Computed values

Task: estimate the r2SCAN0 result for chalcopyrite CuBSe2 [I-42d].
Answer: calculated band-gap energy 3.23 eV

Task: estimate the HISS result for HfV3P2 [I4mm] (+0.75% biaxial strain in the (110) plane).
Answer: calculated band-gap energy 0.00 eV

Q: What does HISS give for Ca2VO3 [Immm] (+1.6% uniaxial strain along [010], other dimensions held)?
A: The calculated band-gap energy is 4.63 eV.

Q: What does HSE06 give for CuNi7 [Fm-3m] (lattice fixed to that of Ni7Ag)?
A: The calculated band-gap energy is 0.00 eV.

Q: What does HSE12 give for PbSiO4 [I-4]?
A: The calculated band-gap energy is 4.12 eV.

Task: estimate the rev-vdW-DF2 result for silver diphosphide [P21/c] ((100) in-plane biaxial strain of +2%, no out-of-plane cell relaxation).
Answer: calculated band-gap energy 0.63 eV

Q: What does DD-RSH-CAM give for YH2S2Cl [P21/m]?
A: The calculated band-gap energy is 4.38 eV.

Task: estimate the DD-r2SCANH result for cubic rubidium hexabromostannate.
Answer: calculated band-gap energy 3.88 eV

Task: estimate the PBEsol result for Cd2Na2SSe2 [C2/m].
Answer: calculated band-gap energy 1.21 eV

Task: estimate the r2SCAN+SOC result for ZrNb2Mo3 [P4/mmm].
Answer: calculated band-gap energy 0.00 eV

Q: What does r2SCANh+SOC give for CsAg2YCl6 [R-3]?
A: The calculated band-gap energy is 4.54 eV.

Q: What does RS-DDH give for indium tantalate [C2/m] (+1.5% strain along the [010] axis, no transverse cell relaxation)?
A: The calculated band-gap energy is 5.86 eV.

Q: What does EV93 give for Bi2SeO6 [Ccce]?
A: The calculated band-gap energy is 2.72 eV.

Q: What does HISS give for ZnPtMg [Amm2]?
A: The calculated band-gap energy is 0.00 eV.

Q: What does HSE06 give for Pt2TiZrSi2 [P-4m2] (-2.4% (100) biaxial strain)?
A: The calculated band-gap energy is 1.61 eV.

Task: estimate the HSE06 result for CdZr3Rh2 [Fmmm] (lattice fixed to that of Rh2CdIn3).
Answer: calculated band-gap energy 0.00 eV

Task: estimate the AM05 result for Co2PtSc [P4/mmm] (at a pressure of 10 GPa).
Answer: calculated band-gap energy 0.00 eV

Task: estimate the HSE06 result for PbCdSSe [P-6m2].
Answer: calculated band-gap energy 1.05 eV

Q: What does GW (G0W0 from r2SCAN) give for Ga7NAs6 [R3] (lattice fixed to that of Al7NAs6)?
A: The calculated band-gap energy is 1.30 eV.

Task: estimate the HSE06 result for Cu5Al [P-62m].
Answer: calculated band-gap energy 0.00 eV

Task: estimate the r2SCAN result for In4CdP4Se [R3m] (shear strain of +2.4% between the [1-100] and [11-20] directions).
Answer: calculated band-gap energy 0.79 eV

Task: estimate the RS-DDH result for InAlSb2 [Pmn21].
Answer: calculated band-gap energy 0.95 eV

Task: estimate the LDA result for MgTlO6I [P312] (at 4 GPa).
Answer: calculated band-gap energy 0.65 eV

Q: What does HSE06 give for ordered Bi2Se0.5Te2.5 [R-3m] (ε_[1-100] = +0.8%, uniaxial)?
A: The calculated band-gap energy is 0.67 eV.